First-principles data

r2SCAN meta-GGA gives C7Si9 (R3m) a heat of formation of 0.55 eV/atom. HSE06 hybrid DFT predicts that Ag3SO4F (P-43m) (uniaxially strained by -3% along [110], zero transverse strain) has a calculated lowest direct bandgap of 3.766 eV, an energy difference ΔE with respect to the unstrained lattice of 3.041 meV atom⁻¹ and a uniaxial stress (+ tensile, − compressive) of -2.354 GPa. DFT (PBEsol) gives LaPt2Zn3 intermetallic (P6/mmm) (lattice parameters set to SrPt2Zn3 values) an intrinsic resistivity at 300 K of 14.7 micro-ohm cm. DFT (PBEsol) gives TiAg2 (Cmmm) an incompressibility of 116 GPa. PET-OMat-S+D3(BJ) (machine-learned potential) predicts that Ga6As5Sb (Pmm2) has a Voigt–Reuss–Hill shear modulus of 37.21 GPa, a Young's modulus E in the Hill approximation of 93.24 GPa, a Poisson's ratio (Voigt–Reuss–Hill average) of 0.253, a Vickers hardness H_V from an empirical formula of 5.619 GPa, a polycrystalline P-wave velocity of 4.606 km/s and a polycrystalline shear wave velocity of 2.649 km/s. DFT (PBEsol) gives YbHgSn intermetallic (P63mc) ((0001) in-plane biaxial strain of +2%, no out-of-plane cell relaxation) a frequency of the lowest Γ-point optical mode (negative values denote imaginary frequencies) of 48.43 cm⁻¹. r2SCAN+rVV10 gives ZnHg5Se2Te4 (P3m1) an atomic volume of 31.7 Å³ per atom. PET-OMAD-S (machine-learned potential) gives gallium aluminum nitride (GaAl2N3) (Immm) a Voigt–Reuss–Hill shear modulus of 179.7 GPa, a Young's modulus E in the Hill approximation of 435.6 GPa, a Poisson's ratio (Voigt–Reuss–Hill average) of 0.212, a polycrystalline P-wave velocity of 9.646 km/s, a polycrystalline shear wave velocity of 5.830 km/s and a Debye temperature from elastic constants of 933.8 K.